Computed values

crystal & case & method & remark & initial-state O 1s binding-energy shift (relative to its element's mean in the defect-free film) [eV] & initial-state O 1s binding-energy shift (relative to the same atom without the defect) [eV] \\
\hline
low-density a-InGaZnO₄ model with ρ = 4.75 g·cm⁻³ & O atom (bonded to 1 In, 1 Ga and 1 Zn; 3.42 Å from the defect) at an O vacancy (charge 0; the missing O was bonded to 1 In and 1 Ga; nearest metals In at 1.6 Å, Ga at 1.6 Å, In at 3.2 Å, Zn at 3.6 Å and Ga at 3.8 Å) & r²SCAN & not checked against measurements; a learned potential made the glass; with the core hole its sign may differ & 0.16 & 0.07 \\